We ran DFT (LDA) on the Mo_Ti defect (site 2 of 2) in Zr4Ti3N7 (P-1, No. 2) (1 in every 6 substituted) and found that its density of states within about 0.4 eV of the Fermi level is 0.372 states/eV per atom.

We ran rMS-RPBEl on the Ru_Ir defect in ZrTaIr2 (P4/mmm, No. 123) (1 in every 16 substituted) and found that its density of states within about 0.4 eV of the Fermi level is 0.702 states/eV per atom.

We ran WC on Rh2B (Pnma, No. 62) and found that its density of states within about 0.4 eV of the Fermi level is 0.760 states/eV per atom.

When the Pb_In defect (next to 2 Ir) in BaIrIn4 (Pmma, No. 51) (1 in every 16 substituted) is calculated with DFT (LDA), the density of states within about 0.4 eV of the Fermi level is 0.332 states/eV per atom.

We ran r2SCAN-L on RhGaSb (F-43m) and found that its density of states within about 0.4 eV of the Fermi level is 0.404 states/eV per atom.

We ran DFT (PBEsol) on the Mo_Zr^× defect (site 2 of 4) in HfZr4MoN6 (Pm, No. 6) (24-atom simulation cell) and found that its density of states within about 0.4 eV of the Fermi level is 0.430 states/eV per atom.

When the C_i^× defect in CaCu12 (C2/m, No. 12) (26-atom simulation cell) is calculated with r2SCAN+D4, the density of states within about 0.4 eV of the Fermi level is 0.324 states/eV per atom.

We ran r2SCAN+rVV10 on Ni6Cu3Sn2Sb (P-3m1, No. 164) and found that its density of states within about 0.4 eV of the Fermi level is 0.519 states/eV per atom.

We ran DFT (PBEsol) on a neutral Ni vacancy (site 2 of 8) in Ni31Si12 (P321) (43-atom cell) and found that its density of states within about 0.4 eV of the Fermi level is 0.678 states/eV per atom.

When Mg2AuSn (P4/mmm, No. 123) is calculated with MS1, the density of states within about 0.4 eV of the Fermi level is 0.319 states/eV per atom.

We ran DFT (PBEsol) on the Au_In^× defect in PdAuAgIn (P42/mmc, No. 131) (32-atom simulation cell) and found that its density of states within about 0.4 eV of the Fermi level is 0.346 states/eV per atom.

We ran HSE12s on LaSc2NO2 (P-3m1) and found that its density of states within about 0.4 eV of the Fermi level is 0.171 states/eV per atom.

When the Nb_Zr^× defect in ZrNb2N3 (P-6m2, No. 187) (48-atom simulation cell) is calculated with DFT (r2SCAN), the density of states within about 0.4 eV of the Fermi level is 0.294 states/eV per atom.

We ran r2SCAN+rVV10 on a neutral Te vacancy (site 5 of 6) in Ge3BiGaTe6 (Cm) (33-atom cell) and found that its density of states within about 0.4 eV of the Fermi level is 0.318 states/eV per atom.

We ran SOGGA on In4Ga3Te6Se (P-1, No. 2) and found that its density of states within about 0.4 eV of the Fermi level is 0.434 states/eV per atom.

When the Ta_Mo^× defect (14-fold site) in ZrTa5Mo6 (C2/m, No. 12) (24-atom simulation cell) is calculated with optB88-vdW, the density of states within about 0.4 eV of the Fermi level is 0.913 states/eV per atom.

We ran OFR2 on the Ge_As defect (6-fold site) in tungsten diarsenide (C2/m, No. 12) (1 in every 24 substituted) and found that its density of states within about 0.4 eV of the Fermi level is 0.399 states/eV per atom.

We ran HSE12 on a neutral Pt vacancy (site 5 of 5) in La2Pt8P (Cm) (33-atom cell) and found that its density of states within about 0.4 eV of the Fermi level is 0.333 states/eV per atom.

When the V_Si^× defect (site 2 of 5) in ordered MoGe0.75Si1.25 (P4mm, No. 99) (48-atom simulation cell) is calculated with DFT (r2SCAN), the density of states within about 0.4 eV of the Fermi level is 0.268 states/eV per atom.

We ran DFT (LDA) on a neutral Co vacancy (site 3 of 6) in Ta2NbMoCo12 (C2) (32-atom cell) and found that its density of states within about 0.4 eV of the Fermi level is 1.088 states/eV per atom.

We ran OFR2 on the V_Ir^× defect (next to 6 La and 3 Sb) in LaIrSb (P31m, No. 157) (27-atom simulation cell) and found that its density of states within about 0.4 eV of the Fermi level is 0.496 states/eV per atom.

When the Al_Co^× defect in CoAl3 (P42/mnm, No. 136) (32-atom simulation cell) is calculated with rMS-RPBEl, the density of states within about 0.4 eV of the Fermi level is 0.359 states/eV per atom.

When a 2D form of CrMnSe4 is calculated with DFT (r2SCAN), the density of states within about 0.4 eV of the Fermi level is 0.348 states/eV per atom, the spin polarisation near the Fermi level is 57.68 % and the largest spin moment on one atom is 3.306 μB.

When CaPdAu (C2/m, No. 12) is calculated with vdW-DF2, the density of states within about 0.4 eV of the Fermi level is 0.365 states/eV per atom.

When HfZr2N3 (P21/m) is calculated with DFT (PBEsol), the density of states within about 0.4 eV of the Fermi level is 0.311 states/eV per atom, the shear modulus (Hill average) is 159.5 GPa, the Young's modulus (Hill average) is 400.4 GPa, the Poisson's ratio (Hill average) is 0.256, the longitudinal speed of sound in a polycrystal is 7.128 km/s and the transverse speed of sound in a polycrystal is 4.085 km/s.

When La substituting for W in WAl5 (P6322) (1 in 8) is calculated with r2SCAN+SOC, the density of states within about 0.4 eV of the Fermi level is 0.285 states/eV per atom.

We ran OFR2 on the La_i^× defect in BaLaBi (I4/mmm, No. 139) (30-atom simulation cell) and found that its density of states within about 0.4 eV of the Fermi level is 1.078 states/eV per atom.

When the In_Sc^× defect in MgSc2InN (P4/mmm, No. 123) (30-atom simulation cell) is calculated with DFT (r2SCAN), the density of states within about 0.4 eV of the Fermi level is 0.218 states/eV per atom.

When the Hg_Al defect in YCu2Al3 (P6/mmm, No. 191) (1 in every 18 substituted) is calculated with hybrid DFT (HSE06), the density of states within about 0.4 eV of the Fermi level is 0.215 states/eV per atom.

When the S_O defect in La3AlO (Pm-3m, No. 221) (1 in every 8 substituted) is calculated with DFT (PBEsol), the density of states within about 0.4 eV of the Fermi level is 0.704 states/eV per atom.

We ran r2SCAN+SOC on a neutral Sb vacancy in Ni3Sb (I4/mmm) (32-atom cell) and found that its density of states within about 0.4 eV of the Fermi level is 1.119 states/eV per atom.

When the v_V^× defect in V2Pd (Fd-3m, No. 227) (24-atom simulation cell) is calculated with hybrid DFT (HSE06) (remark: doubtful: the average over energy may be far from the value at the Fermi level itself, and can even change the other way), the density of states within about 0.4 eV of the Fermi level is 0.656 states/eV per atom.